First-principles data

reaction Al(acac)(CH3)2* → Al(CH3)2* + acac* on Rh(211), acac: acetylacetonate by rev-vdW-DF2 (remark: this method missed its lab check; only an estimate, as no saddle converged) => activation barrier from the adsorbed reactant 0.69 eV, energy of the transition state relative to the gas-phase reactant -1.55 eV
CHOH(ads) → HCO(ads) + H(ads) on the Mo(321) surface by r²SCAN+rVV10//rev-vdW-DF2 (remark: the same calculation in rev-vdW-DF2 missed its lab check) => activation barrier from the adsorbed reactant 0.49 eV
Al(CH$_{3}$)$_{3}$(ads) → Al(CH$_{3}$)$_{2}$(ads) + CH$_{3}$(ads) on θ-CuAl$_{2}$(001) (Al-terminated, Cl precoverage 8.2 nm⁻²), 1.46 nm² cell by r²SCAN+rVV10//rev-vdW-DF2 (remark: the same calculation in rev-vdW-DF2 missed its lab check on clean surfaces' barriers; the surface itself rearranges; the layer rearranges into a higher form than its reference, and a lower one may exist) => activation barrier from the adsorbed reactant 0.79 eV
CHOH_ad → COH_ad + H_ad on RhSi(011) (MnP-type, Si-terminated, axes b < a < c) by r²SCAN+rVV10//rev-vdW-DF2 (remark: the same calculation in rev-vdW-DF2 missed its lab check) => activation barrier from the adsorbed reactant 1.44 eV
CCHCCH$_{2}$O(ads) → CCHCCHO(ads) + H(ads) on the Ru(10-11) surface by rev-vdW-DF2 (remark: this method missed its lab check) => activation barrier from the adsorbed reactant 0.42 eV
the reaction CH3CH* → CH2CH* + H* on Ni/Si-terminated NiSi(010) (axes b < a < c) by r²SCAN+rVV10//rev-vdW-DF2 (remark: the same calculation in rev-vdW-DF2 missed its lab check; the barrier may be too low, as DFT didn't follow the whole path) => activation barrier from the adsorbed reactant 1.10 eV
SiCl$_{2}$SiCl$_{3}$* → SiCl$_{3}$* + SiCl$_{2}$* on Si-terminated CoSi$_{2}$(111) by optB88-vdW//rev-vdW-DF2 (remark: the same calculation in rev-vdW-DF2 missed its lab check) => activation barrier from the adsorbed reactant 0.58 eV
Mo(NH)F(ad) → MoNF(ad) + H(ad) on β-Mo$_{2}$N(001) (Mo/N-terminated) by rev-vdW-DF2 (remark: this method missed its lab check) => activation barrier from the adsorbed reactant 1.18 eV
the reaction AlCpI* → AlI* + (Cp)* on Al/Ir-terminated IrAl(110) by rev-vdW-DF2 (remark: this method missed its lab check; DFT didn't follow the whole path) => activation barrier from the adsorbed reactant 0.89 eV
the reaction Ti(N(CH3)2)(NH2)* → Ti(NH2)* + N(CH3)2* on N/Ti-terminated TiN(100) by RPBE//rev-vdW-DF2 => activation barrier from the adsorbed reactant 1.98 eV
reaction Ir(acac)(CO)2* → Ir(CH3C(O)CC(CH3)O)(CO)2* + H* on Ir(111) precovered with 2.5 acac per nm², 1.61 nm² cell, acac: acetylacetonate by optB88-vdW//rev-vdW-DF2 (remark: the same calculation in rev-vdW-DF2 missed its lab check on clean surfaces' barriers) => activation barrier from the adsorbed reactant 1.09 eV, energy of the transition state relative to the gas-phase reactant -0.59 eV, energy of the transition state less that on the clean surface, both relative to the gas 1.18 eV
Ta(CH$_{3}$)$_{2}$Cl* → Ta(CH$_{3}$)Cl* + CH$_{3}$* on Si-terminated TaSi$_{2}$(10-12) by r²SCAN+rVV10//rev-vdW-DF2 (remark: the same calculation in rev-vdW-DF2 missed its lab check; the surface itself rearranges) => activation barrier from the adsorbed reactant 0.79 eV